Simulation summary

Task: estimate the DD-PBE0 result for nitrogen incorporated in place of oxygen in an amorphous InGaZnO4 network quenched at 270 kelvin per picosecond (at the oxygen site bound to gallium at 1.83 and 1.99 Å and to indium at 2.21 and 2.45 Å prior to defect formation) (remark: a learned potential made the glass; not checked against measurements, and a related check on crystals missed; a single hole may be bound too weakly; one site in one model; may include the glass's own relaxation).
Answer: defect correlation energy U_eff -0.05 eV